Calculated properties

compound; symmetry; theory; volume [Å³ per atom]
Rb2Pt; Fm-3m; HSE06 hybrid DFT; 42.1
perovskite BaHfS3; -; DFT (PBE); 24.9
Si2I2Br3; P-1; r²SCAN+D4; 37.9
K2NaTiF6; Immm; r²SCAN+U; 14.6